Compound & Space group & Method & Atomic volume [Å^3/atom] \\
\hline
ordered Hg₀.₃₇₅Zn₀.₆₂₅S₀.₈₇₅Se₀.₁₂₅ & P3m1 & HSE & 22.5 \\